Calculated properties

Task: estimate the r2SCAN result for the substitutional Cl-F pair (both on Cu sites) in copper in Fm-3m, cubic (108-site cell, d_pair = 2.83 Å, site-to-site distance 3.57 Å, 4 host neighbors in common).
Answer: V_rel(pair) − ΣV_rel(isolated defects) 0.8 Å3, largest shift in position of any host atom 0.14 Å, net Bader charge of chlorine -0.61 e, closest Cl-Cu contact 2.61 Å, off-centre shift of chlorine relative to its lattice site 0.06 Å and net Bader charge of fluorine -0.76 e